Simulation summary

bulk tetragonal (P42/nmc) Hf0.5Zr0.5O2 | one-shot HSE06 on r2SCAN+rVV10 orbitals and geometries (remark: not checked against measurements) | energy relative to the bulk monoclinic (P21/c) phase 125.9 meV per cation
Si(100)-(2×1), with one F on each dimer atom, etch step (*Si)SiF3 + HF(g) → *SiH + SiF4(g) (HF breaking the last Si-Si back bond; once the site has reacted with 2 F2), 1.18 nm² cell | r2SCAN+rVV10 (remark: this method missed its lab check on barriers) | activation barrier (from the adsorbed state) 1.52 eV | transition-state energy (relative to the separated reactants) 1.21 eV | reverse barrier (from the adsorbed products) 3.11 eV | overall barrier (largest rise from any state to a later one, desorption included) 1.52 eV